DFT results

Formula	Space group	System	Theory	Result
Pt	Fm-3m	adsorbed atomic H on the (111) surface, unreconstructed, with the A step (close-packed, with a square microfacet), on the vicinal (557) surface with terraces 13.6 Å wide, one H per 8.3 Å of step, with H in the terrace's middle, bonded to 1 Pt of the terrace	DFT (PBEsol)	height above the unrelaxed terrace 1.66 Å; shortest H-Pt distance 1.55 Å
Cu	Fm3̄m, cubic	foreign Ru atom on the (100) crystal face, unreconstructed vicinal (9 1̄ 1) surface, steps along [011], terrace width 11.4 Å, one Ru per 7.6 Å of step length, Ru substituting for a surface-layer Cu atom in the middle of the terrace	DFT (PBEsol)	height above the unrelaxed terrace -0.02 Å; shortest Ru-Cu distance 2.52 Å
Rh	Fm3̄m, cubic	O adatom on the (111) surface, fcc-hollow O, 3-fold coordinated by terrace Rh in the middle of a terrace 13.1 Å across, non-reconstructed (557) slab with close-packed A-type edges (square microfacets), 8.0 Å of step per adsorbate	DFT (PBEsol)	height above the unrelaxed terrace 1.23 Å; shortest O-Rh distance 1.98 Å
Ru	P6₃/mmc, hexagonal	H adatom on the (0001) surface, unreconstructed, with the A step (close-packed, with a square microfacet), on the vicinal (01-19) surface with terraces 10.5 Å wide on average, between A and B steps in turn, one H per 8.1 Å of step, with H in the terrace's middle, bonded to 1 Ru of the terrace	DFT (PBEsol)	height above the unrelaxed terrace 1.58 Å; shortest H-Ru distance 1.64 Å